First-principles data

According to CCSD(T)//ωB97X-D3(BJ), the gas-phase dissociative ionization e⁻ + LaCl2(NEtMe) → LaCl2⁺ + NEtMe + 2 e⁻ (remark: not checked against measurements) has a 0 K thermochemical threshold energy of 9.82 eV.

At the r2SCAN on r2SCAN+rVV10 geometries level, an N atom (bonded to H and 2 Si, and to Ga of the surface) of intact adsorbed SiMe3(NHSiMe3) on bare GaAs(110) (coverage 0.74 per nm²) shows a N Bader charge (ground state) of -1.90 e, a Bader charge of N with the core hole (hole charge included) of -1.57 e and a number of electrons gained by the adsorbate on core-hole formation from Bader analysis, which overestimates the charge transfer of 0.25.

According to r2SCAN meta-GGA, an In atom (bonded to 6 O and 1 H; to 6 O without the defect; 2.15 Å from the defect) at interstitial H (charge -1; as H on metal; nearest metals In at 1.8 Å, In at 2.1 Å, In at 2.3 Å, In at 2.8 Å and In at 3.5 Å) in a-InGaO (In:Ga = 3:1) (remark: not checked against measurements; a learned potential made the glass; usually not the lowest form at this charge; without the cell's charged background, about 0.2 eV higher per unit of positive charge; with the core hole its sign may differ) has an initial-state contribution to the In 1s binding energy shift from the average over In atoms in the defect-free film of -0.14 eV and an In 1s BE shift (initial state only, same atom, defective minus pristine) of 0.08 eV.

At the PBEsol ΔSCF on r2SCAN+rVV10 geometries level, a C atom (in C8H21N2Si; bonded to 3 H and C; one of 4 alike) of reacted SiH2(NEt2)2 (split into C8H21N2Si (on O) and H (on Mo)) on p(2×1)-O/Mo(110) (0.5 ML, threefold hollow) (adsorbed at an areal density of 0.55/nm²) (remark: not checked against measurements; other products may be lower; the hole is probably overscreened in this small cell) shows a core-level C 1s binding-energy shift (relative to C bonded to 3 H and C in gaseous SiH2(NEt2)2, after adding the adsorbate-free surface's work function) of -0.03 eV.

According to r2SCAN on HSE06 geometries, Nb on Zr's site next to interstitial O in monoclinic ZrO2 [P21/c] (charge 0, spin 1/2, about C1 symmetry, nucleus: O with 2 O at 2.03 to 2.31 Å and 3 Zr at 2.12 to 2.36 Å, part of the defect and with the most spin) (remark: this charge is never the stable one) has an oxygen-17 quadrupole coupling constant (QCC) of -7.78 MHz and a Voronoi spin population of the atom of 0.562 electrons.

According to HSE06-D3(BJ)//r2SCAN+rVV10, the reaction O-H* + AlMe3 → O-AlMe2* + CH4 (first ligand exchange) on hydroxylated monoclinic HfO2(-111), with 2.3 terminal OH, 2.3 bridging OH and 2.3 H2O per nm² (1.31 nm² cell) (remark: not checked against measurements) has a net reaction energy including product desorption, from separated reactants to separated products of -3.10 eV, a reaction energy at the most stable site found, from separated reactants to separated products of -3.26 eV, an energy of reaction from isolated reactants to adsorbed products, before any product desorbs of -3.41 eV and an energy of desorption of the gaseous product of 0.31 eV.

At the HSE06 hybrid DFT level, an O vacancy with added F near the interface of Si4O5N2 on Si(001) (4.7 Å into the amorphous Si4O5N2 from interface 1) (remark: one site in one model; the defect moves or rebonds away from this site; its rebonding leaves an atom further out short of a bond; not checked against measurements) shows an energy released on binding a free F atom, with the defect in charge state +1 both before and after of 5.91 eV and a F binding energy with respect to the isolated atom, Fermi energy at the valence-band edge of Si (positive if binding is favourable) of 5.91 eV.

At the rev-vdW-DF2 on r2SCAN+rVV10 geometries level, the reaction Si-H + CH3OH → Si-OCH3 + H2 of one molecule with one Si-H bond in hydrogenated amorphous silicon (a-Si:H) containing 10% hydrogen (H12Si108 supercell) (lowest obtained in a survey of bonds of the same type) (remark: the same calculation in r2SCAN+rVV10 missed its lab check on reaction energies; a learned potential made the glass; some cells of the glass have a lower form) shows a reaction energy (relative to the gas-phase molecule and pristine glass, by-product in the gas phase, negative if exothermic) of -0.79 eV.

According to r2SCAN molecular dynamics, the recoil ejection of Pt from the surface of adsorbate-free Pt(100) (topmost Pt, 8-fold coordinated to Pt atoms of the surface, recoiling along the outward normal with an initial 7.418 eV, lateral cell area 1.23 nm², 0 K, single MD trajectory) has an E_kin,⊥ of the Pt atom at 21.64 fs of 6.73 eV, an E_kin,⊥ of the Pt atom at 39.55 fs of 5.84 eV, an E_kin,⊥ of the Pt atom at 63.12 fs of 4.55 eV, an E_kin,⊥ of the Pt atom at 85.58 fs of 3.37 eV, an E_kin,⊥ of the Pt atom at 118.26 fs of 2.05 eV and an E_kin,⊥ of the Pt atom at 160.26 fs of 1.13 eV.

According to harmonic transition-state theory on optB88-vdW//rev-vdW-DF2, H2O* → OH* + H* on Ru(0001) precovered with 9.8 CO/nm² (lateral cell area: 1.02 nm²) (remark: the same calculation in rev-vdW-DF2 missed its lab check on clean surfaces' barriers; any barrier to entering the layer is left out) has a log10 of the reactive sticking probability at 300 °C, assuming no blocking by the layer of -4.9.

At the r2SCAN+rVV10 level, the band of the Si-H stretch of SiH bonded to three Si (2 modes per cell) at the reacting site after the step SnH4(g) → SnH3* + H* (at two bonded surface atoms (bare Si and bare Si)) on otherwise H-passivated (110) surface of Si (A_cell = 1.3 nm²) (remark: the product may have lower forms) shows an average length of the bonds undergoing the stretching vibration of 1.494 angstrom and a Cartesian force constant of the bonded pair projected onto the bond axis of 15.9 eV/Å².

According to HSE06 ΔSCF on r2SCAN geometries, platinum in an interstitial position (Pt_{i}) in α-Al2O3 [R-3c, #167] (charge +4, atom: Al with 6 O at 1.77 to 2.07 Å, 2.4 Å from the defect) (remark: such values missed their lab check, which had only other elements; metastable, as the same atoms form a lower defect) has an Al 2p XPS chemical shift relative to the defect-free host of 2.04 eV.

At the r2SCAN meta-GGA level, BAs (F-43m) with Ge on 6.25% of the B sites (2.3×10²¹ cm⁻³) (periodic array of neutral dopants, at the undoped r2SCAN lattice, no spin-orbit coupling) (remark: not checked against measurements) shows a Fermi velocity relative to that of the undoped band, corrected for supercell zone folding of 1, a Bloch spectral weight of the unfolded band at the Fermi level EF of 88 %, a Ge character of the band at the Fermi surface of 9.5 % and a replaced-atom character of the undoped band at the Fermi surface of 2.8 %.

According to r2SCAN meta-GGA, a pair made of oxygen incorporated on the nitrogen sublattice and silicon incorporated on the boron sublattice (O_{N}–Si_{B}) in cubic BN (charge state 0) (remark: such values missed their lab check) has a ΔEB(N 1s) w.r.t. perfect bulk (initial-state approx., 1 atom, 2.0 Å from defect center) of -0.16 eV, an initial-state N 1s core-level binding-energy shift relative to the perfect crystal, averaged over 2 atoms 2.3 Å from the defect center of -0.10 eV, an initial-state ΔEB(N 1s) w.r.t. perfect crystal (avg. of 2 atoms at r = 2.6 Å from defect center, lower-valued of 2 site types at this r) of -0.08 eV, a N 1s BE(defective) − BE(pristine), initial state only, 2-atom mean for the higher-valued of 2 kinds of site at 2.6 Å from the defect centre of 0.37 eV, a ΔEB(N 1s) w.r.t. perfect bulk (initial-state approx., 1 atom, 2.8 Å from defect center) of -0.27 eV and an initial-state N 1s core-level binding-energy shift relative to the perfect crystal, averaged over 2 atoms 3.0 Å from the defect center of 0.01 eV.

At the HSE06-D3(BJ)//r2SCAN+rVV10 with a CCSD(T) cluster correction level, the reaction O-Si(OEt)3* + H2O2 → O-Si(OEt)2(OOH)* + EtOH (co-reactant's ligand exchange; following O-H* + Si(OEt)4 → O-Si(OEt)3* + EtOH; the grafted Si is bonded to one O of the surface) on (101) surface of α-cristobalite SiO2 with 4.9 Q³ silanols per nm² (lateral cell size 1.63 nm²) (remark: not checked against measurements) shows an adsorption energy prior to reaction (negative values indicate binding) of -0.63 eV, a reaction energy after byproduct desorption, relative to the separated reactants of 0.47 eV, an E(adsorbed products before desorption) − E(separated reactants) of -0.36 eV and a volatile by-product desorption energy of 0.82 eV.

According to harmonic transition-state theory on rev-vdW-DF2, the splitting of surface-bound SiICH3 into surface-bound CH3 and SiI on the Si-terminated (210) face of HfSi (b shortest, a longest) (remark: this method missed its lab check on barriers) has a 200 °C forward rate constant, log10(k/s⁻¹) of -0.7, a 300 °C forward rate constant, log10(k/s⁻¹) of 1.7, a 400 °C forward rate constant, log10(k/s⁻¹) of 3.4 and a log10 of the reverse rate coefficient in s⁻¹ per surface site at 300 °C, for unit coverages of the reacting species of 8.1.